Calculated properties

r²SCAN+rVV10 predicts that Ta5C4S (space group R-3m) has a D_calc of 12.98 g/cc, a cohesive energy (E_coh) of 8.36 eV/atom and a total DOS at the Fermi energy of 0.37 per eV per atom.
r²SCAN+U gives Cs₃Co₃FeO₈ (space group P4̄) an energy relative to competing phases of 44 meV/atom.
DFT (r2SCAN) gives LuFeO3 (space group R3c) a D_calc of 8.05 g/cc, an energy relative to competing phases of 41 meV/atom and a cohesive energy (E_coh) of 6.24 eV/atom. When LuFeO3 (Pnma) is measured, the density is 8.46 g/cm³ (single crystal, X-ray density, X-ray diffraction).
r²SCAN+D4 gives ThTeI₂ (space group C2/m) a mean atomic volume of 38 Å3/atom.